Calculated properties

With r²SCAN-D4/SMD//B3LYP-D4, we obtain for the breaking of the Si–N bond by an aqueous HF2⁻ ion in a Si(OSiH3)2(NH2)-NHSiH3 cluster representing silicon oxynitride (3 additional explicit H₂O, etchant at 1 mol L⁻¹, associative reaction path) (remark: this method missed its lab check; the change with temperature is unreliable; probably overstates the barrier, as another protonated group would leave first; ωB97M-V's Si-N barriers are far below those from measured etch rates) a log10 of the reaction rate per bond in 1/s from the Eyring equation at 80 °C with 1 M etchant of 6.3.

With ωB97M-V/C-PCM//B3LYP-D4, we obtain for the aqueous cleavage of the Si-O bond of Si(OH)3-OH by acetic acid (3 additional explicit H₂O, etchant at 1 mol L⁻¹, associative reaction path) (remark: this method missed its lab check; the change with temperature is unreliable) a log10 of the reaction rate per bond in 1/s from the Eyring equation at 80 °C with 1 M etchant of 1.1.

Calculations on Si-O bond cleavage in Si(OH)2F-OH by HF2⁻ in aqueous solution (3 additional explicit H₂O, etchant at 1 mol L⁻¹, associative reaction path) with LC-ωPBE-D3(BJ)/SMD//B3LYP-D4 (remark: this method missed its lab check; the change with temperature is unreliable) yield a log10 of the reaction rate per bond in 1/s from the Eyring equation at 80 °C with 1 M etchant of 5.9.

With LC-ωPBE-D3(BJ)/SMD//B3LYP-D4, we obtain for water-induced Ge–H bond rupture in Ge(SiH3)F2–H, a cluster model for SiGe, in aqueous solution (3 additional explicit water molecules, pure water, associative mechanism) (remark: this method missed its lab check; the change with temperature is unreliable; ωB97M-V's barriers for Ge and SiGe are far above those from measured etch rates) a log10 of the Eyring rate constant per bond (s⁻¹) in pure water at 80 °C of -6.4 and a log10 of the Eyring rate constant per bond (s⁻¹) in pure water at 160 °C of -4.3.

Calculations on the H2O2-induced oxidation in water of the Si–Ge linkage in a Si(GeH3)F2–GeH3 cluster representing SiGe (reactants plus 3 explicit H2O, etchant conc. 1 M, multistep oxidative route) with PBE0-D3(BJ)/SMD//B3LYP-D4 (remark: this method missed its lab check; the change with temperature is unreliable; ωB97M-V's barriers for Ge and SiGe are far above those from measured etch rates) yield a log10 of the reaction rate per bond in 1/s from the Eyring equation at 80 °C with 1 M etchant of 2.4.

With PBE0-D3(BJ)/SMD//B3LYP-D4, we obtain for the H2O2-induced oxidation in water of the Ge–Si linkage in a Ge(OH)2F–SiH3 cluster representing SiGe (reactants plus 3 explicit H2O, etchant conc. 1 M, multistep oxidative route) (remark: this method missed its lab check; the change with temperature is unreliable; ωB97M-V's barriers for Ge and SiGe are far above those from measured etch rates) a log10 of the reaction rate per bond in 1/s from the Eyring equation at 80 °C with 1 M etchant of 2.0.

With PBE0-D3(BJ)/SMD//B3LYP-D4, we obtain for the hydrolytic cleavage of the Si–H bond in SiH(SiH3)2-H (a cluster representing silicon) in liquid water (no further explicit waters, etchant at 1 mol/L, direct path with no adduct) (remark: this method missed its lab check; the change with temperature is unreliable) a log10 of the Eyring rate constant per bond (s⁻¹) in pure water at 80 °C of -13.5 and a log10 of the Eyring rate constant per bond (s⁻¹) in pure water at 160 °C of -9.4.

Calculations on the aqueous oxidation of the Si-H bond of Si(SiH3)3-H (a cluster model of silicon) by H2O2 with NH3 (3 further explicit waters, etchant at 1 mol/L, its parts already together, multistep oxidation) with ωB97M-V/C-PCM//B3LYP-D4 (remark: this method missed its lab check; the change with temperature is unreliable; probably too high, as this functional overestimates saddles with a long O-O bond) yield a log10 of the per-bond transition state theory rate in s⁻¹ at 80 °C with 1 M preformed etchant complex of -7.8.